Calculated properties

NaSnP (P63mc); r2SCAN and r2SCAN+rVV10 (remark: signs depend on the cell's orientation); bare electronic contribution to r33 2.67 pm/V; bare electronic contribution to r13 -0.44 pm/V; bare electronic contribution to r51 -0.67 pm/V